First-principles data

gaseous Ru(allyl)2(cod), name: bis(allyl)(1,5-cyclooctadiene)ruthenium / PBE0-D3(BJ)//ωB97X-D3(BJ) (remark: not checked against measurements) / VIE: 7.41 eV / adiabatic IP: 6.80 eV
gaseous GeH2Et2, name: diethylgermane / PBE0-D3(BJ)//ωB97X-D3(BJ) (remark: not checked against measurements) / VIE: 9.66 eV / adiabatic IP: 8.82 eV
gaseous Rh(CO)2, name: dicarbonylrhodium / PBE0-D3(BJ)//ωB97X-D3(BJ) (remark: not checked against measurements) / VIE: 8.22 eV / vertical electron affinity EA_v: 1.36 eV / adiabatic electron affinity: 2.01 eV / first VDE of the corresponding monoanion: 2.29 eV
gaseous MoCl(OMe), name: chloro(methoxo)molybdenum / r2SCAN-D4//ωB97X-D3(BJ) (remark: not checked against measurements) / VIE: 7.81 eV / adiabatic IP: 7.31 eV / vertical electron affinity EA_v: 0.64 eV / adiabatic electron affinity: 1.41 eV / first VDE of the corresponding monoanion: 1.92 eV
gaseous BMe2(NEtMe), name: (ethylmethylamino)dimethylborane / PBE0-D3(BJ)//ωB97X-D3(BJ) / VIE: 8.66 eV
gaseous GeO2, name: germanium dioxide / PBE0-D3(BJ)//ωB97X-D3(BJ) / VIE: 11.80 eV
gaseous Sn(allyl)Me3, name: (allyl)trimethyltin / B2GP-PLYP-D3(BJ)//ωB97X-D3(BJ) (remark: not checked against measurements) / VIE: 8.37 eV / adiabatic IP: 7.58 eV
gaseous CrO2(NH2)2, name: diamidodioxochromium / CCSD(T)//ωB97X-D3(BJ) (remark: not checked against measurements; a structure keeps a stray imaginary mode) / VIE: 9.51 eV / adiabatic IP: 9.38 eV
gaseous ZrF2(NMe2), name: (dimethylamido)difluorozirconium / PBE0-D3(BJ)//ωB97X-D3(BJ) (remark: not checked against measurements) / VIE: 6.83 eV / adiabatic IP: 6.68 eV / vertical electron affinity EA_v: 0.43 eV / adiabatic electron affinity: 0.48 eV / first VDE of the corresponding monoanion: 0.51 eV
gaseous Ru(NMe2), name: (dimethylamido)ruthenium / PBE0-D3(BJ)//ωB97X-D3(BJ) (remark: not checked against measurements; not a one-electron transition, so may not be a spectrum's first strong band) / VIE: 6.70 eV
gaseous ZrMeF, name: fluoro(methyl)zirconium / PBE0-D3(BJ)//ωB97X-D3(BJ) (remark: not checked against measurements; a ground state's spin is unsure) / VIE: 6.87 eV / adiabatic IP: 6.66 eV / vertical electron affinity EA_v: 0.69 eV / adiabatic electron affinity: 0.73 eV
gaseous PEt2, name: diethylphosphorus / PBE0-D3(BJ)//ωB97X-D3(BJ) (remark: not checked against measurements) / VIE: 7.98 eV / adiabatic IP: 7.38 eV / vertical electron affinity EA_v: 0.49 eV / adiabatic electron affinity: 0.65 eV / first VDE of the corresponding monoanion: 0.71 eV
gaseous WO(OH)2, name: dihydroxooxotungsten / B2GP-PLYP-D3(BJ)//ωB97X-D3(BJ) (remark: not checked against measurements) / VIE: 7.95 eV / adiabatic IP: 7.80 eV / vertical electron affinity EA_v: 0.14 eV / adiabatic electron affinity: 0.84 eV / first VDE of the corresponding monoanion: 1.50 eV
gaseous NbOBr2, name: dibromooxoniobium / B2GP-PLYP-D3(BJ)//ωB97X-D3(BJ) (remark: not checked against measurements) / VIE: 8.65 eV / adiabatic IP: 8.31 eV / vertical electron affinity EA_v: 1.86 eV / adiabatic electron affinity: 2.15 eV / first VDE of the corresponding monoanion: 2.34 eV
gaseous InMe2(iBu), name: isobutyldimethylindium / PBE0-D3(BJ)//ωB97X-D3(BJ) (remark: not checked against measurements) / VIE: 8.34 eV / adiabatic IP: 7.41 eV / adiabatic electron affinity: 0.29 eV / first VDE of the corresponding monoanion: 1.01 eV
gaseous TaEtCl, name: chloro(ethyl)tantalum / PBE0-D3(BJ)//ωB97X-D3(BJ) (remark: not checked against measurements; a ground state's spin is unsure) / VIE: 7.11 eV / ionization energy (adiabatic, cation rearranged): 6.79 eV / vertical electron affinity EA_v: 0.77 eV / adiabatic electron affinity: 0.71 eV / first VDE of the corresponding monoanion: 1.06 eV
gaseous Hf(NCO)3, name: tris(isocyanato)hafnium / PBE0-D3(BJ)//ωB97X-D3(BJ) (remark: not checked against measurements) / VIE: 7.64 eV / adiabatic IP: 7.16 eV / vertical electron affinity EA_v: 1.26 eV / adiabatic electron affinity: 1.30 eV / first VDE of the corresponding monoanion: 1.51 eV
gaseous Ti(NH2), name: amidotitanium / CCSD(T)//ωB97X-D3(BJ) (remark: not checked against measurements) / VIE: 6.30 eV / adiabatic IP: 6.29 eV / vertical electron affinity EA_v: 0.81 eV / adiabatic electron affinity: 0.86 eV / first VDE of the corresponding monoanion: 0.86 eV
gaseous P(SH), name: (sulfanyl)phosphorus / r2SCAN-D4//ωB97X-D3(BJ) (remark: not checked against measurements; a ground state's spin is unsure) / VIE: 8.47 eV / adiabatic IP: 8.37 eV / vertical electron affinity EA_v: 1.20 eV / adiabatic electron affinity: 1.29 eV
gaseous GeMe3(vinyl), name: trimethyl(vinyl)germane / B2GP-PLYP-D3(BJ)//ωB97X-D3(BJ) (remark: not checked against measurements) / VIE: 9.63 eV / adiabatic IP: 8.98 eV
gaseous MoH2F, name: fluorodihydridomolybdenum / ωB97M-V//ωB97X-D3(BJ) (remark: not checked against measurements) / VIE: 9.09 eV / ionization energy (adiabatic, cation rearranged): 8.13 eV / vertical electron affinity EA_v: 0.64 eV / adiabatic electron affinity: 1.41 eV / first VDE of the corresponding monoanion: 2.04 eV
gaseous Ni(allyl)2, name: bis(allyl)nickel / B2GP-PLYP-D3(BJ)//ωB97X-D3(BJ) (remark: not checked against measurements; spin-contaminated) / VIE: 8.01 eV
gaseous SnH3Br, name: bromotrihydridotin / PBE0-D3(BJ)//ωB97X-D3(BJ) (remark: not checked against measurements) / VIE: 10.26 eV / adiabatic IP: 9.98 eV / adiabatic electron affinity: 0.76 eV / first VDE of the corresponding monoanion: 2.21 eV
gaseous CHF2CH2, name: 2,2-difluoroethyl radical / PBE0-D3(BJ)//ωB97X-D3(BJ) (remark: not checked against measurements) / VIE: 10.34 eV / ionization energy (adiabatic, cation rearranged): 7.55 eV / vertical electron affinity EA_v: 0.63 eV / adiabatic electron affinity (optimised anion fragmented but still loosely held together): 1.70 eV / vertical detachment energy of the anion (weakly bound fragments): 4.07 eV